low quartz (silicon dioxide), bromine on the oxygen site, charge +1 by r2SCAN meta-GGA → mean Bader charge per atom for 2 Si atoms lying 2.3 Å from the defect center 3.14 e, mean Bader charge per atom for 2 O atoms lying 2.9 Å from the defect center -1.61 e, mean Bader charge per atom for 2 O atoms lying 3.0 Å from the defect center -1.62 e, mean Bader charge per atom for 3 O atoms lying 3.1 Å from the defect center -1.61 e, mean Bader charge per atom for 3 O atoms lying 3.2 Å from the defect center -1.61 e, atoms-in-molecules (AIM) charge of one oxygen atom 3.3 Å from the defect's center -1.62 e
clean NiSi(010) slab (Miller indices referred to the Pnma cell with b shortest), surface Si atom (bonded to 4 Ni and Si, and to O of the adsorbate; level with the adsorbate-free surface's top heavy atom) beside intact adsorbed MeOH, coverage 0.89 per nm² by r2SCAN on r2SCAN+rVV10 geometries (remark: the thin slab distorts; the surface is metastable, as it has a lower form) → ground-state Bader charge of Si 0.75 e, atoms-in-molecules (AIM) charge on Si with the core vacancy present and its charge counted 0.04 e